Within HISS, C_O with an additional F near the a-SiO₂/a-InGaZnO₄ interface, model 2 (distance from interface 1 into the amorphous InGaZnO₄: 2.0 Å) (remark: one site in one model; includes a wider rearrangement of the stack; an unsure charge correction; not checked against measurements) is found to have a passivation energy with respect to molecular F₂ for EF at midgap of amorphous InGaZnO₄ (exothermic < 0) of -1.69 eV and a ΔE of the reaction defect + HF → passivated defect + 1/2 H₂ at EF = midgap of amorphous InGaZnO₄ (ΔE < 0 exothermic) of 1.35 eV.